First-principles data

- Sc$_4$PdNi$_3$(10-10) slab (R-3m), 3.9 Å film: PBEsol density of states within about 0.2 eV of the Fermi level 0.805 states/eV per atom
- NiCu (C2/m), (001) surface, 17.0 Å film: r2SCAN density of states within about 0.2 eV of the Fermi level 0.917 states/eV per atom, largest spin moment on one atom 0.620 μB
- MgPt$_2$In, (100) thin film, about 8 Å thick ({110} on the underlying tetragonal axes): PBEsol (remark: doubtful) density of states within about 0.2 eV of the Fermi level 0.439 states/eV per atom
- MgYAu2 (P63/mmc), (10-10) surface, 4.0 Å film: r2SCAN density of states within about 0.2 eV of the Fermi level 0.659 states/eV per atom
- ZrCoGe (Pnma), (001) surface, 10.7 Å film: HSEsol density of states within about 0.2 eV of the Fermi level 0.563 states/eV per atom
- TiNb(110) slab (Pm-3m), 4.6 Å film: MS0 density of states within about 0.2 eV of the Fermi level 1.516 states/eV per atom
- NpB$_{12}$(001) slab (Fm-3m), 3.7 Å film: PBEsol+SOC density of states within about 0.2 eV of the Fermi level 0.678 states/eV per atom, largest spin moment on one atom 2.690 μB, largest orbital moment on one atom, in size 2.028 μB
- VCo8 (I4/mmm): r2SCAN (remark: doubtful) density of states within about 0.2 eV of the Fermi level 0.706 states/eV per atom, spin polarisation near the Fermi level -62.63 %, shear modulus (Hill average) 108.9 GPa, Young's modulus (Hill average) 275.5 GPa, elastic constant C11 384.3 GPa, elastic constant C12 49.42 GPa